Simulation summary

Within G0W0@r2SCAN, before the exciton, BeScAlTiO$_{6}$ (Pna2$_{1}$) is found to have a one-shot GW bandgap before subtracting the exciton binding energy of 6.02 eV.